Computed values

transition-state theory on optB88-vdW//r2SCAN+rVV10 predicts that the reaction C5H7O2* + H2O → Hacac + OH* at a full inhibitor layer of acetylacetone (enol) (bound by Hacac + OH* → C5H7O2* + H2O; 3.3 per nm²) on amorphous HfO2 surface with an OH density of 6.7 nm⁻² (in-plane cell area 1.19 nm², pressure of the gas 10 Pa) (remark: r2SCAN+rVV10 missed its lab check on layers' densities and losses; a lower path may exist; one patch of a glass that a learned potential made; the saddle may be that of another motion) has an Arrhenius activation energy of the surface reaction starting from the adsorbed state at 250 °C of 1.96 eV, a log10 of the first-order rate constant for reaction of the adsorbed species, in s⁻¹, at 250 °C of -6.3, a log10 of the reverse rate constant in s⁻¹ at 250 °C of 12.2 and a log10 of the reactive sticking coefficient at 250 °C of -14.8.